Calculated properties

Q: What does r2SCAN meta-GGA give for Bi at the fcc Al Σ7 (321)[-111] symmetric tilt GB (substituting for Al 1.8 Å from the boundary plane, one solute atom per 1.19 nm²) (remark: this method missed its lab check; the solute relaxes over 1 Å off that site)?
A: The segregation energy ΔE_seg from a bulk Al substitutional site (negative if bound) is -0.99 eV.